Computed values

Calculations on the (11-20) surface of HgSnCO (R3m) (14.5 Å film) with PBE yield an ionization potential of 5.30 eV.

Calculations on an ilmenite-type KSbO₃(101̄1) slab (4.5 Å thick layer) with r2SCAN yield an ionization potential of 5.93 eV.